We ran PBEsol on Cd3Hg2S5 (R3m, #160) (-1% uniaxial strain along [0001]) and found that its frequency of the lowest Γ-point optical mode (negative values denote imaginary frequencies) is 21.32 1/cm. We ran MACE-MPA-0 (machine-learned potential) on Ba2Ga2O5 (Imma) and found that its frequency of the lowest Γ-point optical mode (negative values denote imaginary frequencies) is -189.1 1/cm. When Ca5B3O9F (Cm, #8) (+1.5% uniaxial strain along [010]) is calculated with r2SCAN, the frequency of the lowest Γ-point optical mode (negative values denote imaginary frequencies) is 40.58 1/cm, the average high-frequency dielectric constant is 2.781 and the static refractive index n(0) averaged over directions is 1.668. We ran PBEsol on Zn3CdAl4As4O4 (P1) and found that its electron effective mass is 0.10 m_e.